Calculated properties

Fe2Co4InSi (R-3m), +2% biaxial strain in the (0001) plane
functional: PBE
computed band-gap energy: 0.00 eV